Crystal & Symmetry & System & Theory & Lowest zone-centre optic mode frequency (negative when imaginary) [cm-1] & Average electronic part of the relative permittivity & Directionally averaged long-wavelength refractive index & Double refraction (n_e − n_o) & experimental value \\
\hline
AlN & F-43m & +1% biaxial strain in the (111) plane & DFT-PBE & 616.8 & 4.670 & 2.161 & -0.011 & unstrained AlN (P63mc): refractive index 2.15 (at 413.3 nm); unstrained AlN (zinc blende, F-43m): electronic permittivity 4.2 \\